Calculated properties

zincblende GaAs [#216], Cl_As, charge +1, spin 1/2, about C3v symmetry, nucleus: As with 4 Ga at 2.45 to 2.46 Å, 8.39 Å from the atom with the most spin, mean of 6 alike / r2SCAN on HSE06 geometries (remark: this charge is never the stable one) / ⁷⁵As nuclear quadrupole coupling constant 7.62 MHz / spin density integrated over the atom's Voronoi cell 0.001 electrons